Simulation summary

When gaseous RuI2(CO) (name: carbonyldiiodoruthenium) is calculated with B2GP-PLYP-D3(BJ)//ωB97X-D3(BJ) (remark: not checked against measurements; probably a little low, as the bonds to iodine come out too short), the electron affinity (vertical) is 3.25 eV and the anion VDE is 3.44 eV.
When an Al atom (bonded to 3 N at 1.84 Å; 0.0 Å from the defect's centre; 1.2 Å into the Al0.25Ga0.75N from the interface at the metal face (0001) of Al0.25Ga0.75N) at an Al dangling bond (backed by three N) (charge +1; 1.2 Å into the Al0.25Ga0.75N from the interface at the metal face (0001) of Al0.25Ga0.75N) in a stack of Si3N4 on the polar faces of Al0.25Ga0.75N is calculated with PBEsol ΔSCF on HSE06 geometries (remark: atoms' shifts narrowly missed their lab check; one small model of the interface; the frozen core made Al's shifts 12% off in test molecules), the Al 2p binding energy shift with respect to the same atom without the defect is 1.45 eV, the Al 2p chemical shift due to initial-state effects, relative to the same atom in the defect-free system is 1.44 eV and the final-state contribution to the Al 2p core-level shift relative to the same atom without the defect is 0.01 eV.
When H2O + GeCl2(OH)(OGeH3) → GeH3(OH) + GeCl2(OH)2 (in water) (non-ionized species at 1 mol·L⁻¹ in pure water, solvent not modeled explicitly) is calculated with ωB97M-V/SMD//B3LYP-D4 (remark: checked against only a few measurements), the ΔG_rxn at 25 °C is -0.3 kJ mol⁻¹ and the ΔE_rxn (electronic) is 15.6 kJ mol⁻¹.
When an N vacancy in a stack of monoclinic ZrO2(010) between TiN(001) electrodes with 5.5 more O per nm² (outermost electrode layer at interface 1, site coordinated by 5 Ti, 9.2×10¹³ cm⁻²) is calculated with PBEsol (remark: one site in one model; the defect moves or rebonds away from this site; includes a wider rearrangement of the stack; not checked against measurements), the formation energy with E_F at the electrode Fermi level, relative to N2 molecules is -0.92 eV.
We ran rev-vdW-DF2//r²SCAN+rVV10 on the reaction PhPO3H2 → C6H6O3P* + H* (by O-H scission; PhPO3H2 = phenylphosphonic acid) on non-crystalline Al2O3 with 7.2 surface OH groups per square nanometer (A = 1.11 nm² per cell) (remark: r2SCAN+rVV10 missed its lab check on barriers; a lower path may exist; includes a surface proton's move; one patch of a glass that a learned potential made; other bonds change too; the slab has a lower form) and found that its transition-state energy relative to the adsorbed state is 0.86 eV.
When an O atom (bonded to 4 In; 2.97 Å from the defect) at an O vacancy (charge 0; the missing O was bonded to 3 In and 1 Zn; nearest metals Zn at 1.9 Å, In at 2.0 Å, In at 2.1 Å, In at 2.3 Å and In at 3.7 Å) in a-In–Ga–Zn–O with cation ratio In:Ga:Zn = 4:1:1 is calculated with HSE06 on r²SCAN geometries (remark: such values missed their lab check; a learned potential made the glass; it may ionize in a larger cell), the ¹⁷O QCC (C_Q) is 1.98 MHz.
We ran LAK ΔSCF on r²SCAN geometries on an In atom (neighbours O at 2.08, 2.10, 2.14, 2.16 and 2.25 Å; nearest metal In at 3.16 Å; 2.79 Å from the defect) at interstitial H (charge +1; as a hydroxyl; nearest metals Zn at 2.4 Å, In at 2.8 Å, Zn at 2.8 Å, Zn at 2.8 Å and In at 2.9 Å) in amorphous In-Zn oxide (In:Zn = 1:5) (remark: not checked against measurements; a learned potential made the glass; includes a lasting rearrangement of the glass; without the cell's charged background, about 0.2 eV higher per unit of positive charge) and found that its In 3d XPS binding energy shift vs. the mean over In atoms in the defect-free film is -0.06 eV.
We ran HSE06 (relaxed in HSE06) on N on O's site in amorphous In-Ga oxide (In:Ga = 2:1) (at an O site originally bonded to Ga at 1.87 Å, Ga at 1.89 Å, In at 2.41 Å, In at 2.47 Å, Fermi level at the conduction band minimum, against ½N2 and ½O2) (remark: a learned potential made the glass; not checked against measurements, and a related check on crystals missed; one site in one model; a lower form of another sort isn't counted) and found that its defect formation energy, q = 0 is 4.65 eV.